Q: What does r²SCAN give for the (0001) ScSn₃ surface (No. 194) (5.6 Å film)?
A: The average nearest-neighbour interatomic distance is 3.134 Å, the film thickness t from the outermost nuclear positions is 2.867 Å and the closest atom–atom distance is 3.125 Å.

Q: What does PBE give for the (100) CuZnAl₄ surface (No. 97) (6.2 Å film)?
A: The average nearest-neighbour interatomic distance is 2.525 Å, the film thickness t from the outermost nuclear positions is 4.524 Å and the closest atom–atom distance is 2.510 Å.

Q: What does PBEsol give for the (0001) surface of Ag (R-3m) (7.0 Å film)?
A: The average nearest-neighbour interatomic distance is 2.849 Å, the film thickness t from the outermost nuclear positions is 4.635 Å and the closest atom–atom distance is 2.849 Å.

Task: estimate the PBE result for the (010) W₃SiGe₅ surface (No. 42) (7.1 Å film).
Answer: average nearest-neighbour interatomic distance 2.569 Å, film thickness t from the outermost nuclear positions 5.068 Å and closest atom–atom distance 2.497 Å

Q: What does r2SCAN+D3(BJ) give for a free-standing 2D crystal of stibnite Sb₂S₃ (No. 62) (1 layer)?
A: The average nearest-neighbour interatomic distance is 2.491 Å, the thickness excluding van der Waals radii is 4.863 Å, the a-axis lattice constant is 3.799 Å and the lattice parameter b is 11.12 Å.

Q: What does PBEsol give for a (10-10)-oriented film of PtTe₂ (about 14 Å thick, with Se for the outermost Te)?
A: The average nearest-neighbour interatomic distance is 2.615 Å, the thickness excluding van der Waals radii is 12.09 Å and the distance from a substituted site to the nearest host atom in the film is 2.531 Å.

Q: What does PBEsol give for the (100) Fe₂As surface (No. 129) (5.4 Å film)?
A: The average nearest-neighbour interatomic distance is 2.405 Å, the film thickness t from the outermost nuclear positions is 3.852 Å and the closest atom–atom distance is 2.383 Å.

Task: estimate the PBE result for the (001) IrPtSi₂ surface (No. 11) (18.3 Å film).
Answer: average nearest-neighbour interatomic distance 2.413 Å, film thickness t from the outermost nuclear positions 16.86 Å and closest atom–atom distance 2.392 Å

Task: estimate the PBEsol result for the (100) rocksalt GeTe surface (18.0 Å film) (remark: doubtful: the cells may differ in a second way, such as a distortion that only some of them made, so their differences needn't come from the stated change).
Answer: average nearest-neighbour interatomic distance 2.790 Å, film thickness t from the outermost nuclear positions 14.86 Å and closest atom–atom distance 2.748 Å

Task: estimate the LDA result for the (10-10) surface of WMo2 (P-3m1) (3.8 Å film).
Answer: average nearest-neighbour interatomic distance 2.423 Å, film thickness t from the outermost nuclear positions 2.187 Å and closest atom–atom distance 2.309 Å

Q: What does PBEsol give for the (100) surface of TiRuO4 (Cmmm) (9.7 Å film)?
A: The average nearest-neighbour interatomic distance is 1.901 Å, the film thickness t from the outermost nuclear positions is 8.899 Å and the closest atom–atom distance is 1.824 Å.

Q: What does PBEsol give for the (100) Pt₂GaSb surface (No. 31) (3.8 Å film)?
A: The average nearest-neighbour interatomic distance is 2.548 Å, the film thickness t from the outermost nuclear positions is 3.035 Å and the closest atom–atom distance is 2.517 Å.